DFT results

[PBE0@PBE] orthorhombic Ge₂N₂O in No. 36, (110) surface plane, 9.8 Å thick: ionization potential = 7.9 eV
[DFT-PBE] YScInN₃, thin (110)-oriented layer, thickness ≈ 10 Å: ionization potential = 3.7 eV
[HSE06@PBE] orthorhombic ordered Ge₀.₅Si₀.₅O₂ in No. 31, (100) surface plane, 8.3 Å thick: ionization potential = 8.3 eV
[DFT-HSE06] rhombohedral ordered Hg₀.₅Zn₀.₅Se in No. 160, (112̄0) surface plane, 4.1 Å thick: ionization potential = 6.2 eV